Calculated properties

Within r2SCAN, Al<sub>15</sub>Li<sub>3</sub>Sc<sub>2</sub> (No. 166) is found to have a width of the hyperbolic range of photon energy of 0.00 eV, a chroma C* of 1, a lightness L* of 88, a redness a* of -1, a yellowness b* of -1 and a least plasma energy over polarisations of 5.07 eV.

Within r2SCAN, C<sub>3</sub>GaTi<sub>4</sub> MAX phase is found to have a root-mean-square Fermi velocity of 4.58 10⁵ m/s, a plasma frequency along a of 3.66 eV, a plasma frequency along b of 3.66 eV and a plasma frequency along c of 1.64 eV.

Within r2SCAN, CuRbSe<sub>2</sub>Te<sub>2</sub> (No. 19) is found to have an energy of formation of -0.46 eV/atom.

Within r2SCAN, the (010) surface of La2RhIrO6 (C2/m) is found to have a surface energy of 1.18 J/m2.